Calculated properties

formula & space group & case & theory & remark & surface energy [J/m²] \\
\hline
B4 magnesium selenide & - & (11$\bar{2}$0) surface, 6.3 Å film & PBE+D3(BJ) & doubtful: it includes the strain energy of another functional's geometry & 0.62 \\
ordered Ge$_{0.5}$Si$_{0.5}$O$_{2}$ & P2$_{1}$/c, monoclinic & (001) surface, 9.4 Å film & DFT-PBEsol & doubtful: it includes the strain energy of another functional's geometry & 1.80 \\
Al$_{2}$B$_{3}$P$_{5}$ & Cm, monoclinic & (010) surface, 5.1 Å film & DFT-PBEsol & - & 1.16 \\
ordered Mg$_{0.8}$Cd$_{0.2}$O & Immm, orthorhombic & (010) surface, 6.5 Å film & DFT-PBEsol & - & 0.82 \\